| Formula | System | Functional | Binding energy offset of the aluminum 2p3/2 photoemission peak from the substrate's own peak [eV] | Initial-state contribution to the Al 2p3/2 core-level shift relative to the substrate peak [eV] | Relaxation contribution to the Al 2p3/2 chemical shift with respect to the substrate peak [eV] |
|---|---|---|---|---|---|
| clean (0001)-oriented α-Al$_2$O$_3$ surface | surface Al atom (bonded to 3 O, and to C of the adsorbate; 0.4 Å above the adsorbate-free surface's top heavy atom) beside intact adsorbed pyrrole, θ = 0.73 nm⁻² | r2SCAN ΔSCF on r2SCAN+rVV10 geometries | -0.37 | -0.53 | 0.16 |